## Ga3Mn6MgAs3 (No. 187), under biaxial strain of +2.4% in the (0001) plane
PET-OMat-S (machine-learned potential) results
strain-induced change in total energy: 13.25 meV atom⁻¹
mean in-plane stress (negative in compression): 5.635 GPa

## NiPt2PdSi4 (No. 6), under an applied pressure of 8 GPa
DFT (LDA) results
density of states within about 0.2 eV of the Fermi energy: 0.252 states/eV per atom

## Li2AuP (P63/mmc), -1.2% biaxial strain in the (0001) plane
MACE-MPA-0 (machine-learned potential) results
cell volume per atom: 15.3 Å³ per atom

## SnSSe, sheet, uniaxial strain ε_xx = +2.4%, x ∥ shortest lattice vector
GLLB-SC results
m_h* (harmonic average over directions): 0.429 mₑ

## Ga3B3N4As2 (No. 156)
rev-vdW-DF2 results
density of states within about 0.4 eV of the Fermi energy: 0.268 states/eV per atom

## cubic perovskite BaLiF3, under +4.5% shear between [110] and [001]
GW (G0W0@PBE) results
computed energy gap: 9.75 eV
experimental value: unstrained BaLiF3 (Pm-3m): band gap 9.8 eV

## TiZr2HfN4 (No. 25)
PET-MAD-S 1.6 (machine-learned potential) results
cell volume per atom: 11.3 Å³ per atom

## Na2Mn3SbO8 (P31c)
PBE+U results
cell volume per atom: 12.2 Å³ per atom